| compound | space group | system | functional | remark | result |
|---|---|---|---|---|---|
| Zn5S2Se2Te | No. 119 | (100) slab, 6.1 Å film | PBE | - | ionization potential 5.22 eV |
| V6Bi3Sb | No. 160 | - | PET-MAD-S 1.6 (machine-learned potential) | - | volume 18.8 Å³/atom |
| MnZnS2 | No. 156 | substitutional Sn on the Mn site (Sn_Mn), 1 in 9 | PET-OMat-S (machine-learned potential) | not the ground state | substitution energy 1.06 eV |
| Ta3Ge4Si2 | No. 5 | (001) slab, 13.4 Å film | SevenNet-l3i5 (machine-learned potential) | - | surface energy 1.55 J/m2 |
| SnPtS4 | No. 12 | two-dimensional crystal, 1 layer | PBE | - | calculated smallest direct gap 1.813 eV |
| L12 TiPd3 | No. 221 | (111) slab, 8.9 Å film | PBEsol | - | work function 5.10 eV |
| Co3NiSi8 | No. 47 | neutral Si vacancy (V_Si) (next to 3 Co, 1 Ni and 6 Si), 24-atom cell | revPBE | - | density of states within about 0.4 eV of the Fermi level 0.345 states/eV per atom |
| silver tetrachloroaluminate | No. 12 | - | PBE+D3(BJ) | - | electron effective mass 0.40 m_e |
| L12 AgAu3 | No. 221 | - | r²SCAN+rVV10 | - | volume 17.1 Å³/atom |
| wurtzite carborundum | - | neutral C vacancy (V_C), 36-atom cell, C-rich | PBE | - | formation energy 4.73 eV |
| HfTiSi4 | P2/c | (001) surface, 12.1 Å film | PET-OMat-S (machine-learned potential) | - | surface energy 1.62 J/m2 |
| TiNbO4 | No. 65 | (100) slab, 13.2 Å film | LDA | - | work function 5.17 eV |
| Bi3SbTe6 | P1 | neutral Te vacancy (site 2 of 6), 30-atom cell, from the pure elements | PBE+D3(BJ) | - | formation energy 1.92 eV |
| In2GaAsSb2 | P3m1 | (11-20) surface, 6.7 Å film | LDA | doubtful: it includes the strain energy of another functional's geometry | surface energy 0.60 J/m2 |
| Ba3ZnP2S | No. 123 | (110) slab, 6.6 Å film | HSE06@PBE | - | calculated smallest direct gap 1.498 eV |
| silver cobaltite | No. 166 | neutral Ag vacancy (V_Ag), 28-atom cell | PBEsol | - | mean outward shift of the defect site's first shell of neighbours 0.045 Å; largest shift of a host atom 0.045 Å |